r2SCAN run on tetragonal AuGaMg6 (100) surface (I4/mmm, #139), 12.3 Å thick finished: D(E) averaged from about 0.2 eV below to about 0.2 eV above E_F = 0.340 states/eV per atom
HSE06 run on trigonal AgMg7Pd2 (11-20) surface (P3m1, #156), 4.6 Å thick (remark: doubtful) finished: D(E) averaged from about 0.2 eV below to about 0.2 eV above E_F = 0.339 states/eV per atom
HSE06 run on CaGe4In2Ir4, (001) film, thickness ≈ 13 Å, indices referred to the ordered cell, Sn substituted for the outermost Ge finished: D(E) averaged from about 0.2 eV below to about 0.2 eV above E_F = 0.350 states/eV per atom
HSE06 run on tetragonal AgCu2Mg3 (110) surface (P4/mmm, #123), 4.4 Å thick (remark: doubtful) finished: D(E) averaged from about 0.2 eV below to about 0.2 eV above E_F = 0.393 states/eV per atom
PBEsol run on tetragonal Al4Cu5 (110) surface (I4/mmm, #139), 16.7 Å thick finished: D(E) averaged from about 0.2 eV below to about 0.2 eV above E_F = 0.360 states/eV per atom
PBEsol+D3(BJ) run on CaSn2, (10-10) film, about 12 Å thick, with gallium in place of the outermost tin (remark: doubtful) finished: D(E) averaged from about 0.2 eV below to about 0.2 eV above E_F = 0.375 states/eV per atom
optB88-vdW run on Ba2CaReO6 (I4/m), (100) surface, 5.9 Å film finished: D(E) averaged from about 0.2 eV below to about 0.2 eV above E_F = 0.547 states/eV per atom
HSE06 run on tetragonal AsBaMn2P (I4mm, #107) finished: D(E) averaged from about 0.2 eV below to about 0.2 eV above E_F = 0.425 states/eV per atom, near-E_F spin polarization = 11.50 %, largest on-site spin moment = 3.453 μ_B